W2Mo3S5Se5 (Cm) / r2SCAN+D3(BJ) / formation energy: -0.9 eV per atom
Sr2LaYO8 (Cm) / LDA (remark: doubtful: it includes the strain energy of another functional's geometry) / formation energy: -2.7 eV per atom
monoclinic ordered BaLaSi₀.₅Ge₁.₅ (Cm, monoclinic) / HSE / formation energy: -0.8 eV per atom
Hf4Zr2MnZn5 (Cm) / r2SCAN+rVV10 (remark: doubtful: it includes the strain energy of another functional's geometry) / formation energy: -0.2 eV per atom
monoclinic ordered In₀.₂₅Ga₀.₇₅P₀.₅As₀.₅ (Cm, monoclinic) / GGA-PBEsol / formation energy: -0.3 eV per atom
monoclinic ordered Ag₂Te₀.₅Se₁.₅S (Cm, monoclinic) / r²SCAN / formation energy: -0.1 eV per atom
rhombohedral ordered Cd₀.₂₅Hg₀.₇₅S₀.₅Te₀.₅ (R3m, rhombohedral) / r2SCAN+SOC (remark: doubtful: it includes the strain energy of another functional's geometry) / formation energy: -0.3 eV per atom
hexagonal CaCuBi (P6₃mc, hexagonal) / BEEF-vdW (remark: doubtful: it includes the strain energy of another functional's geometry) / formation energy: -0.4 eV per atom
PtCuAl4 (C2/m) / HSE (remark: doubtful: it includes the strain energy of another functional's geometry) / formation energy: -0.6 eV per atom
tetragonal PtAu₃Pd₂Cu₆ (I4mm, tetragonal) / r²SCAN / formation energy: -0.1 eV per atom
LaPd4In2 (I4/mmm) / OFR2 (remark: doubtful: it includes the strain energy of another functional's geometry) / formation energy: -0.7 eV per atom
orthorhombic AgNbSeS₂ (Cmc2₁, orthorhombic) / SG4 (remark: doubtful: it includes the strain energy of another functional's geometry) / formation energy: -0.7 eV per atom
tetragonal Fe₂CoPt₃ (P4/mmm, tetragonal) / MACE-MPA-0 (machine-learned potential) / formation energy: -0.2 eV per atom
ScAuGa (P-62m) / vdW-DF-C09 (remark: doubtful: it includes the strain energy of another functional's geometry) / formation energy: -0.8 eV per atom
orthorhombic Ca₂PdPtAu₂Al₄ (Amm2, orthorhombic) / HSE / formation energy: -0.8 eV per atom
orthorhombic LaCo₂Ga₅ (Immm, orthorhombic) / r2SCAN-L (remark: doubtful: it includes the strain energy of another functional's geometry) / formation energy: -0.4 eV per atom
triclinic ordered PbSnS₁.₅Te₀.₅ (P1̄, triclinic) / HSE (remark: doubtful: it includes the strain energy of another functional's geometry) / formation energy: -0.4 eV per atom
orthorhombic ordered Al₂Te₀.₅S₂.₅ (Imm2, orthorhombic) / r²SCAN / formation energy: -1.1 eV per atom
tetragonal Y₄Sc₃ (I4/mmm, tetragonal) / vdW-DF (remark: doubtful: it includes the strain energy of another functional's geometry) / formation energy: 0.1 eV per atom
hexagonal ordered ZrZnGa₀.₅Al₀.₅ (P6̄m2, hexagonal) / r²SCAN / formation energy: -0.5 eV per atom
trigonal RbHgBiBr₆ (P312, trigonal) / HSE / formation energy: -1.0 eV per atom
monoclinic ordered MoS₁.₂₅Se₀.₅Te₀.₂₅ (Pm, monoclinic), two-dimensional crystal, 1 monolayer / r2SCAN+D3(BJ)-ATM+SOC / formation energy: -0.8 eV per atom
orthorhombic W₇Ag (Cmmm, orthorhombic) / PET-MAD-S 1.6 (machine-learned potential) / formation energy: 0.2 eV per atom
orthorhombic BaLaSiGe (Cmc2₁, orthorhombic) / r²SCAN / formation energy: -0.7 eV per atom